Task: estimate the MACE-MPA-0 (machine-learned potential) result for MgPd2Ag [Fm-3m].
Answer: volume 16.5 Å³/atom

Task: estimate the DFT (LDA) result for AgNi2Sb [P4/mmm].
Answer: volume 14.1 Å³/atom

Q: What does DFT-PBEsol give for Nb3C4 [Immm]?
A: The bulk modulus is 279 GPa.

Task: estimate the GW (G₀W₀@r2SCAN) result for BaLi4Sb2 [R-3m] (+6.75% shear strain between [0001] and [11-20]).
Answer: calculated band gap 1.14 eV

Q: What does DFT-r2SCAN give for SnTi2SiO8 [Imm2]?
A: The hole mass (harmonic mean over directions) is 1.700 m_e.

Q: What does PET-OMat-S (machine-learned potential) give for CoIrZr2 [P4/mmm]?
A: The shear modulus (Hill average) is 39.87 GPa, the Young's modulus (Hill average) is 110.9 GPa, the elastic constant C11 is 224.4 GPa, the elastic constant C12 is 119.2 GPa, the elastic constant C13 is 156.2 GPa and the elastic constant C33 is 209.1 GPa.

Task: estimate the MS-PBEl result for Zr5Zn [P4/mmm].
Answer: formation energy -0.08 eV/atom

Task: estimate the r2SCAN+D3(BJ) result for Al5InSbAs5 [P3m1].
Answer: hole mass (harmonic mean over directions) 0.285 m_e

Q: What does DFT-r2SCAN give for ZnCuAs [P63mc] (-1.5% (11-20) biaxial strain)?
A: The strain normal to the (11-20) plane is 1.107 %.

Task: estimate the DFT-r2SCAN result for SnAg4SiS2Te4 [Cm] (uniaxial strain ε = +2.4% along [010]).
Answer: volume 28.6 Å³/atom

Q: What does DFT-r2SCAN give for Sc2Ge2O7 [C2/m] (P = 9 GPa)?
A: The volume is 11.9 Å³/atom.

Q: What does PET-OMAD-S+D3(BJ) (machine-learned potential) give for As2SSe2 [C2/m] (at 1 GPa)?
A: The volume is 20.2 Å³/atom.